Computed values

According to r2SCAN, an O atom (bonded to 1 In, 1 Ga and 1 Zn; 3.05 Å from the defect) at an O vacancy with one H 6.0 Å away (charge -1; as H on metal; the missing O was bonded to 1 In and 2 Ga; the metals nearest to the vacant site are In at 2.0 Å, Zn at 2.3 Å, Ga at 2.5 Å, Ga at 3.0 Å and In at 3.1 Å) in amorphous In-Ga-Zn oxide (In:Ga:Zn = 2:3:1) (remark: not checked against measurements; a learned potential made the glass; it may ionize in a larger cell; metals trap two of the electrons, and in HSE06 such forms are almost never as stable as charge +1; without the cell's charged background, about 0.2 eV higher per unit of positive charge; with the core hole its sign may differ) has an O 1s binding energy shift without final-state effects, relative to the O average in the defect-free film of -0.12 eV and an O 1s binding energy shift in the initial-state approximation, relative to the same atom without the defect of 0.12 eV.
According to r²SCAN on HSE06 geometries, an arsenic–silicon defect pair (As_Ge–Si_Ge) in tetragonal germanium dioxide (charge 0, spin 1/2, about C2v symmetry, nucleus: O with 2 Ge at 1.86 to 1.88 Å and 1 As at 1.95 Å, 1.95 Å from the atom with the most spin, mean of 2 alike) (remark: this charge is never the stable one; in a test radical the isotropic part was over 25% off the all-electron value) has a ¹⁷O A_iso of -114 MHz and an anisotropic part b of the ¹⁷O hyperfine interaction (A∥ = a_iso + 2b) of -10.3 MHz.
According to TASK, a Si vacancy containing 3 H atoms close to the interface between Si4O5N2 and the underlying Si(001) (1.0 Å into the Si from interface 1) (remark: one site in one model; shallow levels aren't counted) has a thermodynamically stable charge state with the Fermi level at the Si valence band maximum of 1 e and a stable charge state at the Si CBM of -1 e.
At the r2SCAN level, an In atom (with a share of the trapped electrons; neighbours O at 2.09, 2.17, 2.28 and 2.35 Å; nearest metal In at 2.76 Å; 1.84 Å from the defect) at an O vacancy with one H 2.4 Å away (charge -1; as H on metal; the missing O was bonded to 2 In, 1 Ga and 1 Zn; the metals nearest to the vacant site are In at 1.5 Å, In at 1.8 Å, Zn at 2.6 Å, Ga at 2.9 Å and Zn at 3.7 Å) in amorphous In-Ga-Zn oxide (In:Ga:Zn = 5:1:3) (remark: not checked against measurements; a learned potential made the glass; it may ionize in a larger cell; metals trap two of the electrons, and in HSE06 such forms are almost never as stable as charge +1; without the cell's charged background, about 0.2 eV higher per unit of positive charge; with the core hole its sign may differ) shows an In 1s binding energy shift without final-state effects, relative to the In average in the defect-free film of -0.01 eV and an In 1s binding energy shift in the initial-state approximation, relative to the same atom without the defect of 0.13 eV.
According to HSE06, a regular Si-O bond near the interface of SiO2 on GaN(1-100) (1.3 Å into the amorphous SiO2 from interface 1, total charge 0, reaction: Si-O + H2O → Si-OH + H-O) (remark: one path at one site in one model; the bonds that change differ from those named; may include a change elsewhere in the stack; not checked against measurements) has an EIS − E(site⁰) − E(H2O, gas) of 0.07 eV, a transition-state energy relative to the isolated neutral site and gas-phase H2O of 2.22 eV and an energy of the final state with respect to the neutral site plus free H2O of -0.25 eV.
At the rev-vdW-DF2 level, CH3OH(ads) → CH3(ads) + OH(ads) on Ir(211) at an acac precoverage of 1.6 nm⁻² (1.82 nm² cell, acac: acetylacetonate) (remark: not checked against measurements; the layer has a lower arrangement that the search missed; the search may have missed a lower arrangement of the layer) shows a reaction energy E_rxn, non-interacting separate adsorbates of -0.79 eV.
According to HSE06-D3(BJ)//r²SCAN+rVV10 with a ωB97M-V cluster correction, the reaction O-H* + Mg(EtCp)2 → O-Mg(EtCp)* + EtCpH (first ligand exchange) on (101)-oriented alpha-cristobalite SiO2 with a silanol number of 4.9 OH/nm2 (all single silanols) (1.63 nm² cell) (remark: not checked against measurements) has a ΔE_rxn (separated reactants → separated products) of -0.40 eV, a pre-desorption reaction energy E_rxn (vs. separated reactants) of -1.54 eV and a desorption energy of the gas-phase product of 1.13 eV.
At the r2SCAN level, a Ge dangling bond back-bonded to three Si atoms near the SiO2/relaxed Si0.75Ge0.25(001) interface (0.5 Å into the Si0.75Ge0.25 from interface 2, total charge +1, reaction: Ge-H → bare Ge + H in a nearby bond) (remark: one path at one site in one model; the products have a lower arrangement; only H's modes are counted; the same calculation in HSE06 missed its lab check) shows a ZPE correction to the forward barrier (H) of -0.055 eV, a zero-point energy of the transition state minus that of the reactant state, with deuterium of -0.039 eV, a ZPE(transition state) − ZPE(final state) for hydrogen of -0.070 eV, a zero-point energy correction to the reverse barrier for deuterium of -0.050 eV, a reaction-energy shift from zero-point motion for ¹H of 0.016 eV and a ZPE(final state) − ZPE(initial state), D isotope of 0.011 eV.
According to PBEsol on HSE06 geometries, an N vacancy (charge -1; 5.3 Å into the amorphous Si3N4 from the interface at the N face (000-1) of Al0.25Ga0.75N; nearest its centre are Si at 1.3 Å, Si at 1.8 Å and Si at 1.9 Å) in a stack of Si3N4 on the polar faces of Al0.25Ga0.75N (remark: atoms' shifts narrowly missed their lab check; one small model of the interface) has a defect-induced initial-state ΔEB(Si 2p) for one atom at a distance of 1.3 Å from the defect center of -1.11 eV, a defect-induced initial-state ΔEB(Si 2p) for one atom at a distance of 1.8 Å from the defect center of -1.53 eV, a defect-induced initial-state ΔEB(Si 2p) for one atom at a distance of 1.9 Å from the defect center of -1.19 eV, a defect-induced initial-state ΔEB(N 1s) for one atom at a distance of 2.4 Å from the defect center of -0.65 eV, a defect-induced initial-state ΔEB(N 1s) for one atom at a distance of 2.6 Å from the defect center of -0.71 eV and a defect-induced initial-state N 1s binding-energy shift for one atom 2.7 Å from the defect center (lower-valued of 2 site types at that distance) of -0.33 eV.
According to rev-vdW-DF2 + harmonic transition-state theory, indiffusion of atomic fluorine at the silicon/titanium-terminated TiSi(210) surface (axes b < c < a, the most weakly bound atom of an adsorbed layer of 5.1 F atoms/nm² (5 per cell), with the others left on the surface, from its most stable site up to 2.15 Å deep to that 2.15 to 4.3 Å deep) (remark: not checked against measurements) has a base-10 logarithm of the rate constant in s⁻¹ at 200 °C of -3.2, a base-10 logarithm of the rate constant in s⁻¹ at 300 °C of -0.4 and a base-10 logarithm of the rate constant in s⁻¹ at 400 °C of 1.6.
At the RPBE//r²SCAN+rVV10 level, the reaction CoCp2 → Co(C5H5)* + C5H5* (dissociative adsorption) on bare Si(100), with buckled dimers (p(2×2)) (1.18 nm² cell) (remark: not checked against measurements) shows an E_ads of the unreacted molecule (negative = bound) of -0.90 eV and a ΔE_rxn from the separated reactants to the product, at the most favourable site found of -1.42 eV.
According to CCSD(T)//ωB97X-D3(BJ), the gas-phase protolysis AlH(CH3)2 + HN(CH3)2 → AlH(N(CH3)2)(CH3) + CH4 has a ΔHr(T = 298 K) of -105.1 kJ mol⁻¹.
According to HSE06//r²SCAN+rVV10, a single P adatom on bare GaN(10-10) (remark: the same calculation in r2SCAN+rVV10 missed its lab check on barriers; the program warned about an electronic state; may depend on the cell and k-mesh) has an Ed (hopping, easiest direction) of 1.782 eV.
According to r²SCAN + T-matrix, a substitutional hafnium impurity at the gallium site (Hf_Ga) in gallium phosphide (GaP) (charge +1) (remark: not checked against measurements; the defect's scattering is probably a little low; a charged defect's resonance can depend on the cell's size) has a lowest resonance frequency in phonon scattering from the phase shifts, including broad resonances of 2.1 THz.
According to r²SCAN on r²SCAN+rVV10 geometries, the reaction Si-O + HBr → Si-Br + H-O of one molecule with one Si-O bond in La2Si2O7 (amorphous) (at one 1.61 Å bond picked for a low transition state, with the attacked Si bonded to 4 O, and the leaving O to 1 Si and 2 La at angles of 97° and 113° to the bond) (remark: the same calculation in r2SCAN+rVV10 missed its lab check on reaction energies; a learned potential made the glass; other bonds change too; the search is unsure in glasses with a metal; the molecule splits at another bond first; the attacked bond doesn't fully break) has an E(product) − E(empty glass) − E(free molecule) of 0.65 eV.
According to ωB97X-D3(BJ), the transition state of the gas-phase protolysis Hf(CH3O)2Cl2 + CH3OH → Hf(CH3O)3Cl + HCl (singlet path) has a magnitude of the imaginary wavenumber of 37 cm-1 and a Hirshfeld charge of the first reactant fragment of 0.04 e.
According to HSE06, a substitutional selenium impurity at the oxygen site (Se_O) in β-gallium oxide (on the O site with 3 Ga neighbours at a mean 1.91 Å, net spin 0 μB at charge +2 and 1 μB at charge +1) (remark: one charge is never the lowest (negative U)) has an offset ΔQ of the potential energy curve minima for charge states +2 and +1 of 4.22 amu^½ Å and a maximum atomic displacement between charge states +2 and +1 of 0.60 Å.
According to RPBE//rev-vdW-DF2, the reaction SiH4* + Br* → SiH3* + HBr* on Sc/Si-terminated ScSi(010) (axes c < a < b) (remark: not checked against measurements) has a reaction energy E_rxn, non-interacting separate adsorbates of 2.33 eV.
At the rev-vdW-DF2 level, the band of the symmetric N-H stretch of NH2 bonded to Hf (the lower in wavenumber of 2 such; one mode per cell) at the reacting site after the step N-HfCl2(NH2)* + NH3 → N-HfCl(NH2)2* + HCl (earlier: HfCl4 binds at N-H and loses Cl as HCl, then NH3 replaces the grafted group's Cl with NH2, releasing HCl) on β-Si3N4(0001) with 6.0 NH2 and 6.0 NH per nm² (1.5 nm² cell) (remark: not checked against measurements; the product may have lower forms) shows a surface-normal component of the infrared intensity per cell of 0.3 km/mol.
According to optB88-vdW//rev-vdW-DF2, Hf(NH3)Cl3(ads) → Hf(NH2)Cl3(ads) + H(ads) on HfN(100) with mixed Hf/N termination (remark: the same calculation in rev-vdW-DF2 missed its lab check; the barrier may be too low, as DFT didn't follow the whole path) has a forward activation barrier from the adsorbed reactant of 0.25 eV.
According to r²SCAN+rVV10//rev-vdW-DF2, CCC adsorbed on Al/Ru-terminated RuAl(110) (remark: the same calculation in rev-vdW-DF2 missed its lab check; the slab's lower magnetic state isn't used) has an E_f (vs. CH4(g), H2(g)) of 5.09 eV.
At the r2SCAN level, an In atom (bonded to 6 O; 2.76 Å from the defect) at interstitial H (charge -1; as H on metal; nearest metals In at 1.8 Å, Zn at 2.0 Å, Ga at 2.7 Å, In at 2.8 Å and Zn at 2.9 Å) in amorphous In-Ga-Zn-O (In:Ga:Zn = 3:1:2) (remark: not checked against measurements; a learned potential made the glass; usually not the lowest form at this charge; includes a lasting rearrangement of the glass; without the cell's charged background, about 0.2 eV higher per unit of positive charge; with the core hole its sign may differ) shows an In 1s binding energy shift without final-state effects, relative to the In average in the defect-free film of -0.04 eV and an In 1s binding energy shift in the initial-state approximation, relative to the same atom without the defect of 0.01 eV.
According to r²SCAN-D4//ωB97X-D3(BJ), the vapor-phase conversion of RuH2(PF3)3 into RuH2(SiH2Cl)Cl(PF3)3 via SiH2Cl2 oxidative addition (remark: the same calculation in ωB97M-V missed its lab check on transition metals' reaction enthalpies; an atom bridges the metal and another atom in the product) has a ΔHr(T = 298 K) of -73.6 kJ mol⁻¹.
According to r²SCAN+rVV10, the band of the symmetric stretch of H bonded to Mo and Si (mixed with the antisymmetric stretch of H bonded to Mo and Si; 2 modes per cell) at the reacting site before the step SiH2Cl* → SiH2* + Cl* (earlier: SiH2Cl2 dissociates at its bond to Cl) on bare molybdenum (110) substrate (1.1 nm² cell) (remark: such values missed their lab check in r2SCAN+rVV10) has a harmonic vibrational frequency of the band's lowest mode of 1512 cm-1 and a highest harmonic frequency in the band of 1544 cm-1.
At the HSE06 ΔSCF on r²SCAN+rVV10 geometries level, a Ti atom (in C6H18N3Ti; bonded to 3 N, and to O of the surface) of the adsorbed product of the step O-H* + Ti(NMe2)4 → O-Ti(NMe2)3* + HNMe2 on AlN(10-10), with one OH on each top Al and one H on each top N (coverage 1.08 per nm²) (remark: not checked against measurements; the surface is metastable, as it has a lower form; the product may have lower forms; less sure for a transition metal in a compound) shows a core-level Ti 2p3/2 binding-energy shift (relative to Ti bonded to 4 N in gaseous Ti(NMe2)4) of 0.54 eV.
At the r2SCAN level, a Ga atom (bonded to 4 O; 3.28 Å from the defect) at interstitial H (charge -1; as H on metal; nearest metals Zn at 1.7 Å, Zn at 1.7 Å, Zn at 3.2 Å, Ga at 3.3 Å and Ga at 3.3 Å) in amorphous Ga-Zn mixed oxide with a molar Ga-to-Zn ratio of 1:1 (remark: not checked against measurements; a learned potential made the glass; usually not the lowest form at this charge; without the cell's charged background, about 0.2 eV higher per unit of positive charge; with the core hole its sign may differ) shows a Ga 1s binding energy shift without final-state effects, relative to the Ga average in the defect-free film of -0.63 eV and a Ga 1s binding energy shift in the initial-state approximation, relative to the same atom without the defect of -0.53 eV.
According to TASK, N on Ge's site with added H near the interface of pseudomorphic Si0.5Ge0.5 on Si(001) (3.1 Å into the Si0.5Ge0.5 from interface 1) (remark: one site in one model; one charge is only metastable; the passivant doesn't stay bonded at the defect; the same calculation in HSE06 missed its lab check) has an E(-1/-2) − EV, with EV of Si0.5Ge0.5 of 0.99 eV.
According to DD-PBE0 on HSE06 geometries, a silicon–titanium defect pair (Si_Hf–Ti_Hf) in monoclinic hafnium oxide (charge +1, spin 1/2, about C1 symmetry, nucleus: Si with 5 O at 1.70 to 1.88 Å, part of the defect, 1.77 Å from the atom with the most spin) (remark: a lower, rearranged state exists; the isotropic part lacks core polarization) has an isotropic HFCC of ²⁹Si of 16.8 MHz and an anisotropic HF interaction constant b for ²⁹Si (defined by A∥ = a + 2b) of -0.54 MHz.
According to RPBE on r²SCAN+rVV10 geometries, 1T-SnS2 monolayer, free-standing, with adjacent upper-face and lower-face S vacancies at minimum separation and one V atom (remark: not checked against measurements; may not be converged; assumes that the spin changes freely; a lower state that displaces an atom of the sheet isn't counted) has an energy barrier for passing through the monolayer from its lowest-energy site of 1.26 eV.
At the r²SCAN+rVV10 level, rock-salt MgO co-substituted with 1 Al at Mg sites and 1 N at O sites in 16 formula units (lowest arrangement found, stress-free, space group I4mm) (remark: not checked against measurements) shows a theoretical band gap Eg of 4.51 eV.
According to TASK on r²SCAN geometries, InSb (space group F-43m) doped with 2.3×10²⁰ cm⁻³ Mg occupying 1.56% of the In sublattice (periodic array of neutral dopants, at the undoped r2SCAN+rVV10 lattice, no spin-orbit coupling) (remark: the same calculation in HSE06 missed its lab check) has a theoretical Δ(EC − EV) on doping for the host-like band edges of 0.037 eV.
At the rev-vdW-DF2 level, Ti(N(CH3)2)Cl adsorbed on Si/Ti-terminated C54-TiSi2(131) (axes a < b < c) shows a Ti–Cl bond distance in the adsorbate of 2.37 Å.